Computed values

nickel silicide NiSi [Pnma], free-standing (001) slab, 0.56 nm thick,, 8 atomic layers, both faces Si-terminated and cut 0.59 Å above the next Ni layer, 300 K, current along [010], by projection on atomic spheres; r2SCAN (remark: a slightly lower magnetic state may exist); layer-resolved ballistic conductance fraction (layer 1 from the top, Si plane) 8.7 %; layer-resolved ballistic conductance fraction (layer 2 from the top, Ni plane) 19.6 %; layer-resolved ballistic conductance fraction (layer 3 from the top, Ni plane) 18.1 %; layer-resolved ballistic conductance fraction (layer 4 from the top, Si plane) 3.6 %
Ta [Im-3m], interstitial N; PBEsol + defect scattering theory; dρ_0/dc (c → 0) 4.35 μΩ cm per at.%